r2SCAN meta-GGA gives In4Al4N2As3P3 (space group Cm) a density of 4.541 g/cm³, a mean distance to the nearest neighbour of 2.237 Å, a lattice constant a of 13.37 Å, a lattice constant b of 7.876 Å, a lattice constant c of 7.775 Å and a β of the conventional cell of 125.4 °.
DFT (PBEsol) predicts that the (110) facet of Mo3Cr intermetallic (space group P4/mmm) (8.7 Å slab) has a work function of 4.68 eV.
HSEsol predicts that CuBi3O6 (space group P2/m) (remark: doubtful) has a hole mass (harmonic mean over directions) of 1.760 m_e.
mBJ gives Mn substituting for Y in Y2C3N6 (space group C2/m) (25% Mn) a net spin moment of the cell of 4 μB and a largest spin moment on one atom of 3.716 μB.
sX-LDA predicts that the sodium lutetium selenide NaLuSe2 (space group R-3m) has a calculated band gap of 2.47 eV.
r²SCAN+rVV10 predicts that the (101) facet of TaNi4Al5 intermetallic (space group P4/mmm) (11.2 Å slab) has a density of states within about 0.2 eV of the Fermi level of 0.455 states/eV per atom.
r2SCAN meta-GGA predicts that Sn3SiSe6O2 (space group C222) has a mean distance from Se to its nearest neighbour of 2.503 Å.
r²SCAN+rVV10 gives the neutral Ba vacancy (8-fold site) in BaBr2F8 (barium tetrafluoridobromate(III)) (space group I-4) (supercell of 44 atoms) a net spin moment of the cell of 2 μB and a largest spin moment on one atom of 0.082 μB.
r2SCAN meta-GGA gives a Br dopant on a Se site (site 4 of 6) in BiSb3Se6 (space group P21/m) (1 of 24 replaced) (remark: doubtful) a substitution energy of 0.03 eV.
DFT (PBEsol) predicts that an Y dopant on a Mg site in magnesium cadmium zinc oxide Mg2CdZn2O5 (space group I-4m2) (1 of 10 replaced) has a substitution energy of -1.48 eV.
HSE12 gives the (001) facet of BaPt4In6 intermetallic (space group I-42m) (14.9 Å slab) (remark: doubtful: it includes the strain energy of another functional's geometry) a surface energy of 1.18 J/m2.
DFT (PBEsol) gives a Sn dopant on a P site (site 2 of 2) in Al7P4As3 (space group C2) (1 of 8 replaced) (remark: doubtful: it relaxed to a cell whose proportions differ from the given one's by over 8%) a net spin moment of the cell of 0.131 μB and a largest spin moment on one atom of 0.025 μB.
r2SCAN meta-GGA predicts that Ge substituting for Ga (5-fold site) in LaGa6 (space group P4/nbm) (1 in 24) has a density of states within about 0.4 eV of the Fermi level of 0.218 states/eV per atom.
r²SCAN+rVV10 gives a Re dopant on a Hg site in alpha-mercuric sulfide (1 of 12 replaced) a lattice constant a of 3.980 Å, a lattice constant c of 9.647 Å, a mean distance from the doped site to its 2 nearest neighbours of 2.351 Å and a change in volume per atom of -4.805 %.
DFT (PBEsol) predicts that the rubidium zinc germanide Rb2ZnGe (space group Cmcm) has a hole mass (harmonic mean over directions) of 1.242 m_e, a shear modulus (Hill average) of 7.20 GPa, a Young's modulus (Hill average) of 18.73 GPa, a Poisson's ratio (Hill average) of 0.301 and a longitudinal speed of sound in a polycrystal of 2.571 km/s.
r2SCAN meta-GGA predicts that La2Cu9Mn3As7 (space group P-6) (remark: not the ground state) has a density of states within about 0.4 eV of the Fermi level of 0.230 states/eV per atom, a spin polarisation near the Fermi level of -6.78 % and a largest spin moment on one atom of 4.097 μB.
DFT (PBEsol) gives a neutral Ge self-interstitial in barium silver tin germanide Ba2Ag4Sn3Ge (space group P-4m2) (supercell of 30 atoms) a largest shift of a host atom of 1.298 Å.
BEEF-vdW gives the (100) facet of Pt5Al intermetallic (space group C2/m) (22.9 Å slab) a work function of 5.53 eV.
PET-OMAD-S (machine-learned potential) predicts that LaSc2Rh9 (space group C2/m) has a volume of 16.4 Å³/atom.
PET-OMat-S (machine-learned potential) gives Mg4Hf3ZrRh4Ga4 (space group P-43m) a bulk modulus of 117 GPa.
r²SCAN0 predicts that a Br dopant on an I site (next to 2 In, 1 Na and 3 Rb) in rubidium sodium indium iodide Rb2NaInI4 (space group P2/m) (1 of 16 replaced) has a calculated widest gap near the Fermi level of 4.357 eV and a calculated gap between filled and empty levels of 4.357 eV.
r2SCAN meta-GGA predicts that a neutral S vacancy (site 1 of 4) in NbMoS2Se2 (space group Pm) (24-atom cell) has a density of states within about 0.4 eV of the Fermi level of 0.458 states/eV per atom.
HSE06 hybrid DFT predicts that Mg3RuRh2Sn3 intermetallic (space group P-62m) has a calculated band gap of 0.00 eV.
HSE06 hybrid DFT gives the (001) facet of CrBr2 (chromium dibromide) (space group P42/mnm) (3.7 Å slab) an ionization energy of 6.75 eV.